Calculated properties

Q: What does r2SCAN+rVV10 give for Na3LiW2O8 in P1?
A: The density is 5.69 g/cm3, the energy relative to competing phases is 62 meV per atom and the crystal binding energy relative to isolated atoms is 5.50 eV/atom.

Task: estimate the r²SCAN result for Dy2Sc3S6 in C2/m.
Answer: density 4.79 g/cm3, energy relative to competing phases 2 meV per atom and N(EF) 0.42 per eV per atom

Task: estimate the r²SCAN result for BaCaOsH6 in F-43m.
Answer: density 5.44 g/cm3, energy relative to competing phases 53 meV per atom and crystal binding energy relative to isolated atoms 3.54 eV/atom

When In2O3 (Ia-3) is measured, the density is 7.12 g/cm³ (bixbyite, theoretical density from X-ray cell) and the cohesive energy is 2152 kJ/mol (cubic, atomization energy at 0 K).
Q: What does r²SCAN give for bixbyite In2O3?
A: The density is 7.04 g/cm3 and the crystal binding energy relative to isolated atoms is 4.51 eV/atom.

Task: estimate the r²SCAN result for BeZnSn2As4 in I-4.
Answer: density 5.35 g/cm3, energy relative to competing phases 6 meV per atom and crystal binding energy relative to isolated atoms 3.14 eV/atom

Task: estimate the r²SCAN result for Rb2Sr2W3O12 in R-3m.
Answer: density 6.69 g/cm3, energy relative to competing phases 57 meV per atom and crystal binding energy relative to isolated atoms 5.96 eV/atom

Task: estimate the r2SCAN+rVV10 result for In2MoS2 in P3m1.
Answer: density 6.09 g/cm3, energy relative to competing phases 28 meV per atom, crystal binding energy relative to isolated atoms 4.06 eV/atom and N(EF) 0.20 per eV per atom

Task: estimate the r²SCAN result for Sc2SiH2 in P-3m1.
Answer: density 3.03 g/cm3, energy relative to competing phases 185 meV per atom, crystal binding energy relative to isolated atoms 4.09 eV/atom and N(EF) 0.31 per eV per atom

Q: What does r2SCAN+rVV10 give for NaLi3MoO5 in Cc?
A: The density is 3.64 g/cm3 and the crystal binding energy relative to isolated atoms is 4.85 eV/atom.

Q: What does BEEF-vdW give for CsNbWO6 in P41?
A: The density is 5.66 g/cm3.

Q: What does optB86b-vdW give for SnGeS2 in Pmn21?
A: The density is 4.71 g/cm3 and the energy relative to competing phases is 8 meV per atom.

Q: What does r²SCAN give for Au3HgBi2 in P-6m2?
A: The density is 13.30 g/cm3, the crystal binding energy relative to isolated atoms is 2.53 eV/atom and the N(EF) is 0.28 per eV per atom.

Experimentally, I (Cmce) has a cohesive energy of 1.107 eV per atom (sublimation enthalpy at 298 K). Experimentally, I2 (rhombic, Cmce) has a density of 4.93 g/cm³.
Task: estimate the r2SCAN+rVV10 result for I in Cmcm.
Answer: density 5.09 g/cm3, energy relative to competing phases 102 meV per atom, crystal binding energy relative to isolated atoms 1.35 eV/atom and N(EF) 0.86 per eV per atom

Q: What does r2SCAN+rVV10 give for SrLaSn2As in P21/m?
A: The density is 5.74 g/cm3, the energy relative to competing phases is 37 meV per atom, the crystal binding energy relative to isolated atoms is 4.28 eV/atom and the N(EF) is 0.05 per eV per atom.

In the lab, SrPd5 (P6/mmm) shows a density of 9.266 g/cm³ (Cu5Ca type).
Q: What does r²SCAN give for SrPd5 in P6/mmm?
A: The density is 9.24 g/cm3, the energy relative to competing phases is -12 meV per atom, the crystal binding energy relative to isolated atoms is 4.10 eV/atom and the N(EF) is 0.87 per eV per atom.

Measurements on KReO4 (tetragonal, I41/a) find a density of 4.68 g/cm³.
Task: estimate the r²SCAN result for KReO4 in F-43m.
Answer: density 1.88 g/cm3 and crystal binding energy relative to isolated atoms 5.20 eV/atom

Task: estimate the r²SCAN result for CdZnTe2 in P-4m2.
Answer: density 5.66 g/cm3, energy relative to competing phases 13 meV per atom and crystal binding energy relative to isolated atoms 2.33 eV/atom

Q: What does r2SCAN+rVV10 give for CuGeSiP3 in Cc?
A: The density is 3.89 g/cm3, the energy relative to competing phases is 0 meV per atom and the crystal binding energy relative to isolated atoms is 4.15 eV/atom.

In the lab, CsF (Fm-3m) shows a density of 4.64 g/cm³ (single crystal) and a cohesive energy of 164.5 kcal/mol, or 3.567 eV per atom.
Task: estimate the r²SCAN result for CsF in P63/mmc.
Answer: density 4.62 g/cm3, energy relative to competing phases 40 meV per atom and crystal binding energy relative to isolated atoms 3.60 eV/atom

Task: estimate the r²SCAN result for Y4SiS3 in I4/mmm.
Answer: density 4.49 g/cm3, energy relative to competing phases -8 meV per atom and N(EF) 0.31 per eV per atom

In the lab, PbLaCuS3 (orthorhombic) shows a density of 6.341 g/cm³ (single crystal, calculated from X-ray cell).
Task: estimate the r2SCAN+rVV10 result for PbLaCuS3 in Cmcm.
Answer: density 6.02 g/cm3 and crystal binding energy relative to isolated atoms 4.76 eV/atom

Q: What does r²SCAN give for HoLu3 in P63/mmc (spin polarization neglected)?
A: The density is 9.62 g/cm3 and the N(EF) is 1.733 per eV per atom.

Task: estimate the r²SCAN result for Y3Zr2In3 in P63/mcm.
Answer: density 6.21 g/cm3, crystal binding energy relative to isolated atoms 4.31 eV/atom and N(EF) 1.124 per eV per atom

Task: estimate the r²SCAN result for La3Ti2N6 in I4/mmm.
Answer: density 6.19 g/cm3, energy relative to competing phases -66 meV per atom, crystal binding energy relative to isolated atoms 6.17 eV/atom and N(EF) 0.24 per eV per atom

In the lab, KTaO3 (Pm-3m) shows a density of 7.015 g/cm³ (cubic, single crystal).
Q: What does r²SCAN give for perovskite KTaO3?
A: The density is 7.01 g/cm3, the energy relative to competing phases is -86 meV per atom and the crystal binding energy relative to isolated atoms is 6.39 eV/atom.

Q: What does r2SCAN+rVV10 give for RbAgAu2Te2 in C2/m?
A: The density is 7.07 g/cm3, the energy relative to competing phases is 68 meV per atom and the crystal binding energy relative to isolated atoms is 3.13 eV/atom.

Q: What does r2SCAN+rVV10 give for Ba(SeH)I in Pnma?
A: The density is 4.88 g/cm3, the energy relative to competing phases is 7 meV per atom and the crystal binding energy relative to isolated atoms is 3.58 eV/atom.

Q: What does r²SCAN give for Rh2InSn2 in P-3m1?
A: The density is 9.57 g/cm3, the crystal binding energy relative to isolated atoms is 4.42 eV/atom and the N(EF) is 0.24 per eV per atom.

Q: What does r²SCAN give for BaPtSn3 in I4mm?
A: The density is 8.42 g/cm3, the energy relative to competing phases is -64 meV per atom, the crystal binding energy relative to isolated atoms is 4.23 eV/atom and the N(EF) is 0.34 per eV per atom.

Q: What does r²SCAN give for ZrPt in Cmcm?
A: The density is 12.42 g/cm3, the energy relative to competing phases is -136 meV per atom, the crystal binding energy relative to isolated atoms is 6.89 eV/atom and the N(EF) is 0.38 per eV per atom.

Q: What does rev-vdW-DF2 give for SrPb(TeO3)2 in Pm?
A: The density is 6.38 g/cm3 and the energy relative to competing phases is 34 meV per atom.

Task: estimate the optB86b-vdW result for Ge2As2Se3S2 in P-3m1.
Answer: density 5.07 g/cm3